DFT results

r²SCAN+rVV10 predicts that the (001) surface of Al4Ge3SiSe4 (Pm) has an E_surf of 0.12 J/m².

r²SCAN+rVV10 gives NaHgSb (F-43m) a shear modulus of 21 GPa and an E of 53 GPa.

r²SCAN+U+rVV10 gives NiH6C4O6 (P21/c) a calculated direct band gap of 4.52 eV.

vdW-DF3-opt2 predicts that TiNbSe3 (P6_322) has a ρ_calc of 6.33 g cm⁻³, a decomposition energy (negative if stable) of 16 meV atom⁻¹ and a N(EF) of 0.37 per eV per atom.

DFT (r2SCAN) gives the (10-2) surface of Ba3Si(BF4)4F6 (P1) an E_surf of 0.32 J/m².

r²SCAN+rVV10 gives Zn2OTe (P41212) a volume of 18.9 Å^3/atom.

DFT (r2SCAN) gives YCu3O6 (P-3m1) a net spin moment of 0.00 Bohr magnetons per atom.

DD-r²SCANH with spin-orbit coupling predicts that BaMgGeTe4 (I-4) has an offset of the lowest direct gap above the band gap computed with DD-r²SCANH of 0.00 eV.